Simulation summary

At the a collision-limit estimate on ωB97M-V//PBE0-D3(BJ) level, the gas-phase reaction Hf(OH) → Hf + OH (remark: not checked against measurements; spin-orbit coupling is treated only roughly) shows an upper-bound log10 k(p→∞) at 200 °C, with k in s⁻¹ of -42.7, an upper-bound log10 k(p→∞) at 300 °C, with k in s⁻¹ of -32.5 and an upper-bound log10 k(p→∞) at 400 °C, with k in s⁻¹ of -25.4. At the a collision-limit estimate on PBE0-D3(BJ) level, the gas-phase reaction Hf(CF3)Cl3 → Hf(CF3)Cl2 + Cl (remark: not checked against measurements; a species has a lower, rearranged form) shows an upper-bound log10 k(p→∞) at 200 °C, with k in s⁻¹ of -38.8, an upper-bound log10 k(p→∞) at 300 °C, with k in s⁻¹ of -28.9 and an upper-bound log10 k(p→∞) at 400 °C, with k in s⁻¹ of -21.9. At the a collision-limit estimate on r2SCAN-D4//PBE0-D3(BJ) level, the gas-phase reaction Ni(mmp)2 → Ni(mmp) + mmp (mmp: 1-methoxy-2-methyl-2-propoxo) (remark: not checked against measurements) shows an upper-bound log10 k(p→∞) at 200 °C, with k in s⁻¹ of -25.0, an upper-bound log10 k(p→∞) at 300 °C, with k in s⁻¹ of -16.9 and an upper-bound log10 k(p→∞) at 400 °C, with k in s⁻¹ of -11.3. According to a collision-limit estimate on PBE0-D3(BJ), the gas-phase reaction [In(NEt2)]2 → 2 In(NEt2) (remark: not checked against measurements) has an upper-bound log10 k(p→∞) at 200 °C, with k in s⁻¹ of 7.6, an upper-bound log10 k(p→∞) at 300 °C, with k in s⁻¹ of 9.6 and an upper-bound log10 k(p→∞) at 400 °C, with k in s⁻¹ of 10.9. According to a collision-limit estimate on r2SCAN-D4//PBE0-D3(BJ), the gas-phase reaction SbCl3(NHMe2) → SbCl3 + HNMe2 (remark: not checked against measurements) has an upper-bound log10 k(p→∞) at 200 °C, with k in s⁻¹ of 11.6 and an upper-bound log10 k(p→∞) at 300 °C, with k in s⁻¹ of 12.8. According to a collision-limit estimate on ωB97M-V//PBE0-D3(BJ), the gas-phase reaction GeBr3 → GeBr2 + Br (remark: not checked against measurements) has an upper-bound log10 k(p→∞) at 200 °C, with k in s⁻¹ of 1.7, an upper-bound log10 k(p→∞) at 300 °C, with k in s⁻¹ of 4.3 and an upper-bound log10 k(p→∞) at 400 °C, with k in s⁻¹ of 6.1. At the a collision-limit estimate on ωB97M(2)//PBE0-D3(BJ) level, the gas-phase reaction GaH2(SiMe3) → GaH2 + SiMe3 (remark: not checked against measurements) shows an upper-bound log10 k(p→∞) at 200 °C, with k in s⁻¹ of -14.5, an upper-bound log10 k(p→∞) at 300 °C, with k in s⁻¹ of -8.9 and an upper-bound log10 k(p→∞) at 400 °C, with k in s⁻¹ of -5.0. At the a collision-limit estimate on CCSD(T)//PBE0-D3(BJ) level, the gas-phase reaction HfCl3(SMe) → HfCl3 + SMe (remark: not checked against measurements) shows an upper-bound log10 k(p→∞) at 200 °C, with k in s⁻¹ of -22.8, an upper-bound log10 k(p→∞) at 300 °C, with k in s⁻¹ of -15.7 and an upper-bound log10 k(p→∞) at 400 °C, with k in s⁻¹ of -10.6. According to a collision-limit estimate on r2SCAN-D4//PBE0-D3(BJ), the gas-phase reaction As(iPr)3 → As(iPr)2 + iPr (remark: not checked against measurements) has an upper-bound log10 k(p→∞) at 200 °C, with k in s⁻¹ of -2.8, an upper-bound log10 k(p→∞) at 300 °C, with k in s⁻¹ of 1.2 and an upper-bound log10 k(p→∞) at 400 °C, with k in s⁻¹ of 4.1. According to a collision-limit estimate on CCSD(T)//PBE0-D3(BJ), the gas-phase reaction SF → S + F (remark: not checked against measurements) has an upper-bound log10 k(p→∞) at 200 °C, with k in s⁻¹ of -22.1, an upper-bound log10 k(p→∞) at 300 °C, with k in s⁻¹ of -15.6 and an upper-bound log10 k(p→∞) at 400 °C, with k in s⁻¹ of -11.0. At the a collision-limit estimate on CCSD(T)//PBE0-D3(BJ) level, the gas-phase reaction [Mg(iPr)2]2 → 2 Mg(iPr)2 (remark: not checked against measurements) shows an upper-bound log10 k(p→∞) at 200 °C, with k in s⁻¹ of 6.9, an upper-bound log10 k(p→∞) at 300 °C, with k in s⁻¹ of 9.2 and an upper-bound log10 k(p→∞) at 400 °C, with k in s⁻¹ of 10.8. According to a collision-limit estimate on r2SCAN-D4//PBE0-D3(BJ), the gas-phase reaction SiH2(OMe2) → SiH2 + Me2O (remark: not checked against measurements) has an upper-bound log10 k(p→∞) at 200 °C, with k in s⁻¹ of 7.1, an upper-bound log10 k(p→∞) at 300 °C, with k in s⁻¹ of 8.8 and an upper-bound log10 k(p→∞) at 400 °C, with k in s⁻¹ of 10.0.